{"compound": "rhombohedral ZnSnCTe", "space_group": "No. 160", "method": "revPBE", "D(E) averaged from about 0.2 eV below to about 0.2 eV above EF [states/eV per atom]": 0.117}
{"compound": "4H-Au", "space_group": "No. 194", "method": "RPBE", "D(E) averaged from about 0.2 eV below to about 0.2 eV above EF [states/eV per atom]": 0.289, "Fermi velocity averaged over the Fermi surface [10⁵ m/s]": 13.19}
{"compound": "(100)-oriented tetragonal CoNi2Si6 surface", "space_group": "No. 139", "system": "3.8 Å thick film", "method": "PBEsol", "D(E) averaged from about 0.2 eV below to about 0.2 eV above EF [states/eV per atom]": 0.502}
{"compound": "monoclinic TiPdSi2", "space_group": "No. 11", "method": "PBEsol", "D(E) averaged from about 0.2 eV below to about 0.2 eV above EF [states/eV per atom]": 0.334}